1. Si11C (space group P3m1): hybrid DFT (HSE06) ΔE$_f$ 0.2 eV atom⁻¹
2. ordered AlP$_{0.625}$Sb$_{0.375}$ (space group #6): MACE-MPA-0+D3(BJ) (machine-learned potential) (remark: without LO-TO splitting) highest Γ-point phonon frequency 424 cm⁻¹
3. Au$_3$Cu (space group #123): DFT (r2SCAN) resistivity ρ at 300 K 3 micro-ohm cm; vs experiment: Au3Cu (disordered fcc (A1), Fm-3m): resistivity 2.3 μΩ cm (298 K, phonon part only, residual resistivity subtracted)
4. LaPdGe (space group #109): DFT (r2SCAN) density ρ 7.596 g cm⁻³, average nearest-neighbour interatomic distance 2.752 Å, lattice constant a 4.289 Å, length of lattice vector c 15.12 Å, avg. NN distance at the Pd site (3 neighbors) 2.498 Å
5. Zr$_2$RuIn (space group #123), at 4 GPa: DFT (r2SCAN) lattice constant a 3.149 Å, length of lattice vector c 7.794 Å, density ρ 8.561 g cm⁻³, average nearest-neighbour interatomic distance 2.872 Å, min. Ru–1NN distance 2.779 Å, longest center-to-vertex distance in the Ru coordination polyhedron 2.779 Å
6. CaAgGaAl$_2$ (space group #107): MS2 ΔE$_f$ -0.3 eV atom⁻¹
7. Sn$_3$Si$_2$Ge (space group #44), -1% biaxial strain in the (001) plane: PET-OMat-S+D3(BJ) (machine-learned potential) (remark: without LO-TO splitting) highest Γ-point phonon frequency 386 cm⁻¹
8. AgZn$_2$ (space group #164): hybrid DFT (HSE06) bulk modulus 82 GPa